First-principles data

compound & space group & system & theory & result \\
\hline
tetragonal Y$_{8}$Ge$_{5}$Te & I-4, No. 82 & Ni substitutional on Ge (NiGe) (site 1 of 2), 1/10 substitution & SevenNet-l3i5 (machine-learned potential) & substitution energy 1.72 eV \\
monoclinic Ba$_{3}$Li$_{2}$ZnCd$_{3}$Ga$_{6}$ & C2, No. 5 & - & PET-OMAD-S (machine-learned potential) & formation energy -0.31 eV per atom \\
orthorhombic BaSc$_{2}$ZrO$_{6}$ & Pmn2$_{1}$, No. 31 & Pb substitutional on Ba (PbBa), 1/4 substitution & HSE06 hybrid DFT & theoretical widest gap near the Fermi level 4.960 eV; theoretical gap between filled and empty levels 4.960 eV \\
CsPb2F5 & I4/mmm & - & HSE06 hybrid DFT & formation energy -2.48 eV per atom \\